DFT results

reactant complex (RC) for the ligand-exchange reaction SnCl₄ + Al(C₂H₅)₃ → Sn(C₂H₅)Cl₃ + Al(C₂H₅)₂Cl in the gas phase, singlet spin state by ωB97M-V//ωB97X-D3(BJ) (remark: not checked against measurements) → 298 K enthalpy referenced to the isolated reactants -27.3 kJ mol⁻¹
complex of AlClF₂ with SiCl₃F formed when AlF₃ and SiCl₄ exchange ligands in the gas phase, singlet spin state by PBE0-D3(BJ)//ωB97X-D3(BJ) (remark: not checked against measurements) → 298 K enthalpy referenced to the isolated reactants -74.8 kJ mol⁻¹
product complex of the gas-phase protolysis Cu(iPr-amd) + CH3OH → Cu(CH3O) + HiPr-amd, singlet; HiPr-amd: N,N'-diisopropylacetamidine, iPr-amd: N,N'-diisopropylacetamidinate by PBE0-D3(BJ)//ωB97X-D3(BJ) (remark: not checked against measurements) → 298 K enthalpy referenced to the isolated reactants -141.4 kJ mol⁻¹
pre-reaction complex of the gas-phase oxidative addition Ru(CO)₄ + CH₃CH₂I → Ru(C₂H₅)I(CO)₄, singlet spin state by PBE0-D3(BJ)//ωB97X-D3(BJ) (remark: not checked against measurements) → 298 K enthalpy referenced to the isolated reactants -78.7 kJ mol⁻¹
reactant-side complex (WF₆ + Si(OSiH₃)₃ → WF₅ + SiF(OSiH₃)₃, gas phase), doublet; second reactant: a molecular model of an E′ centre, which is a threefold Si with an unpaired electron; surface modeled: silica by PW6B95-D3(BJ)//ωB97X-D3(BJ) (remark: not checked against measurements; strong spin-orbit coupling is left out) → 298 K enthalpy referenced to the isolated reactants -22.2 kJ mol⁻¹
HfCl₄···cyclo[NHSiH₂NHSiH₂] reactant complex leading to Hf(NHSiH₂NHSiH₂Cl)Cl₃ in the gas phase, singlet; second reactant: a molecular model of a silazane ring of two Si; surface modeled: silicon nitride by PW6B95-D3(BJ)//ωB97X-D3(BJ) (remark: not checked against measurements; a structure keeps a stray imaginary mode) → 298 K enthalpy referenced to the isolated reactants -87.5 kJ mol⁻¹
reactant complex of the gas-phase reaction Si(CH3)3(N(CH3)2) + SiH3OH → Si(CH3)3(OSiH3) + HN(CH3)2, singlet; second reactant: a molecular model of a lone silanol, in its smallest model; surface modeled: silica by PBE0-D3(BJ)//ωB97X-D3(BJ) (remark: not checked against measurements) → 298 K enthalpy referenced to the isolated reactants -40.4 kJ mol⁻¹
reactant complex of the gas-phase oxidative addition Rh(C2H4)Cp + CH3CH2I → Rh(C2H4)(C2H5)CpI, singlet spin state by PBE0-D3(BJ)//ωB97X-D3(BJ) (remark: not checked against measurements) → 298 K enthalpy referenced to the isolated reactants -99.2 kJ mol⁻¹